First-principles data

* Mo at the Σ7 (0001) twist GB in hcp Ru, 1 solute atom per 1.33 nm²: r2SCAN meta-GGA (remark: not checked against measurements) free-surface segregation energy from a substitutional site in bulk Ru (negative if bound) (solute left where the cleavage finds it) -0.10 eV